Calculated properties

| crystal | symmetry | case | functional | remark | result |
|---|---|---|---|---|---|
| initially bare TiN(111), ending in Ti, after replacing 6.5 N per nm² by 3 Cl each | - | removal of one surface atom as TiCl4(g), 0.93 nm² cell | r2SCAN+rVV10 | not checked against measurements; a rebuilt layer, which a real surface needn't reach; an upper bound; r2SCAN+rVV10's magnetism here may be an artefact; the slab may be too thin | lowest removal energy found among the sites, with any ligands supplied by the surface 2.62 eV |
| MoCl5 adsorbed on Si0.5Ge0.5(100)-(2×1), with one H on each dimer atom | - | coverage 0.82 per nm², intact | r2SCAN+rVV10 | one random arrangement of the alloy; a bond of the surface opens | surface deformation energy 1.71 eV; molecular deformation energy on adsorption 0.87 eV; interaction energy of adsorbate and substrate frozen in their adsorbed geometries -3.42 eV; nonlocal dispersion contribution to the adsorption energy -0.52 eV; ΔZPVE upon adsorption 0.02 eV; maximum harmonic frequency of the adsorbate 422 cm⁻¹ |
| 2H-WSe$_2$ | P6$_3$/mmc | Ru$_{\mathrm{W}}$, atoms exchanged with reservoirs of the pure elements | hybrid DFT (HSE06) | a hybrid suits this metal reservoir poorly; not checked against measurements | midgap formation energy 1.80 eV; most stable charge state with the Fermi level at midgap 0.00 e; formation energy (charge +1, Fermi level at VBM) 1.33 eV; formation energy (charge 0, Fermi level at VBM) 1.80 eV |
| ZrSi$_2$(021) slab with one Mo atom substituted at the Zr site 4.3 Å below its Si-terminated surface | - | axes c < a < b | RPBE on rescaled rev-vdW-DF2 geometries | the same calculation in rev-vdW-DF2 missed its lab check on pure metals | formation energy of substitutional Mo on the Zr site (referenced to the elemental solids) 1.74 eV; energy of segregation from the corresponding site 4.6 Å deep to this site (negative if favorable) -0.02 eV |
| anatase (TiO$_2$) | - | V$_{\mathrm{Ti}}$–H$_{\mathrm{i}}$ complex, charge -3, atom: Ti with 6 O at 1.81 to 2.17 Å, 2.9 Å from the defect | PBEsol ΔSCF on r2SCAN geometries | such values missed their lab check, which had only other elements | Ti 2p BE shift vs. pristine crystal -0.61 eV |
| amorphous Ga2O3 | - | one He atom, at one cell's lowest site, centred 2.44 Å from the nearest atom of the undisturbed glass, closest contact He to Ga 2.46 Å | r2SCAN+rVV10 | not checked against measurements; a learned potential made the glass | incorporation energy relative to the isolated gas species (negative if bound) 0.22 eV; zero-point vibrational energy (ZPVE) correction to the solution energy 0.06 eV |
| AlN | P6$_3$mc | (10-10) face, wurtzite-type slab 18.8 Å thick, 1×1 in-plane cell, positions relaxed, sliced where the plane spacing is 1.79 Å, top and bottom each ending in Al and N, values for the uppermost N | DFT (r2SCAN) | - | atomic displacement along the outward surface normal from the bulk-truncated position -0.05 Å; lateral displacement relative to the bulk-terminated position 0.48 Å; Bader charge -2.34 e; closest N-Al contact 1.748 Å |
| an O vacancy with added S near the interface of amorphous Al2O3 on amorphous InGaZnO4 | - | 1.5 Å into the amorphous InGaZnO4 from interface 1 | HISS | one site in one model; a nearby site is lower; a lower state of another sort isn't counted; a lower structure may be missing; not checked against measurements | passivation reaction energy (negative if exothermic) exchanging atoms with orthorhombic S8 (Fermi level at mid-gap of amorphous InGaZnO4) -0.45 eV; E$_{pass}$ for H$_2$S passivation with H$_2$ evolution, negative if exothermic, E$_F$ = midgap of amorphous InGaZnO$_4$ 0.05 eV |